Formula	Symmetry	Theory	Volume by a learned potential, on a structure that it relaxed and DFT didn't [Å³ per atom]	Formation energy by a learned potential, on a structure that it relaxed and DFT didn't [eV per atom]	Energy above rivals by a learned potential, on a structure that it relaxed and DFT didn't [meV per atom]
LiAlC	Pnma	a learned potential, on a structure that the potential relaxed and DFT didn't	9.93	-0.276	-68
Li2OsGa3	P-3m1	a learned potential, on a structure that the potential relaxed and DFT didn't	13.86	-0.217	85